Computed values

clean IrO2(110) surface with an adsorbed Mo_5 cluster, most stable isomer lying flat on the surface / r²SCAN+rVV10 (remark: the thin slab distorts) / minimum Mo-Mo interatomic distance in the cluster: 2.30 Å / shortest bond length to surface O: 1.94 Å / q_B(cluster): 4.16 e / total Hirshfeld spin moment of the cluster: 3.2 μB / energy to detach the cluster from the support with its shape held frozen (positive if bound): 18.49 eV